DFT results

## gas-phase reaction Ru(PhEt)(chd) → Ru(PhEt) + chd, PhEt: ethylbenzene, chd: 1,3-cyclohexadiene
ωB97M(2)//PBE0-D3(BJ) results
remark: not checked against measurements; far from the other functionals
bond dissociation enthalpy at 298 K: 403.9 kJ mol⁻¹

## gas-phase reaction W(CO)5(NH3) → W(CO)5 + NH3
CCSD(T)//PBE0-D3(BJ) results
bond dissociation enthalpy at 298 K: 137.3 kJ mol⁻¹

## gas-phase reaction Si(SiH3)F3 → SiF3 + SiH3
ωB97M-V//PBE0-D3(BJ) results
bond dissociation enthalpy at 298 K: 351.8 kJ mol⁻¹
ΔG (298 K, 1 bar): 304 kJ mol⁻¹
ΔG (500 K, 1 bar): 270 kJ mol⁻¹
ΔG (700 K, 1 bar): 238 kJ mol⁻¹

## the gas-phase reaction WF5(NMe2) → WF5 + NMe2
PBE0-D3(BJ) results
remark: not checked against measurements
bond dissociation enthalpy at 298 K: 293.6 kJ mol⁻¹
molar reaction entropy Δ_rS_m at 298 K and 1 bar: 204 J/(mol K)